Computed values

crystal, case, functional, remark, "defect transition level above the valence band of Si₀.₇₅Ge₀.₂₅ for charge 0 → -1, without lattice relaxation after the transition [eV]", "E_rel (q: 0 → -1, after the vertical transition) [eV]", "defect transition level above the valence band of Si₀.₇₅Ge₀.₂₅ for charge -1 → 0, without lattice relaxation after the transition [eV]", "E_rel (q: -1 → 0, after the vertical transition) [eV]", ΔQ (0/-1) [amu^½ Å]
Pt on Si's site near the interface of pseudomorphic Si0.75Ge0.25 on Si(001), "2.1 Å into the Si0.75Ge0.25 from interface 1, at a site bonded to 4 Si", DFT-HSE06, one site in one model, 0.79, 0.13, 0.52, 0.14, 2.5